Computed values

1. BiTaY2O8 (I-4m2, #119): r2SCAN+rVV10 (remark: doubtful) hole eff. mass (directional harmonic avg.) 2.157 m_0